Computed values

crystal  space group  theory  remark  energy of mixing from Ti2Co2NiAl and Nb2Co2NiAl in the Cmmm structure [meV/atom]
Al₂Ni₂Co₄Nb₃Ti  Cm  SG4  doubtful: the cell and its end members may not have kept one structure  15.56
Al₂Ni₂Co₄NbTi₃  Cm  PBEsol  doubtful: the cell and its end members may not have kept one structure  17.20